CdBe2Se3 (Fdd2); DFT (r2SCAN); static relative permittivity 9.0
Pt3Si (Pnma), at 300 K; DFT (r2SCAN); third-order force as a percentage of the second-order force for classical thermal displacements 21; percentage of the inverse lifetime of heat-carrying phonons due to four-phonon collisions 13; 100 × κ_C/(κ_P + κ_C) 25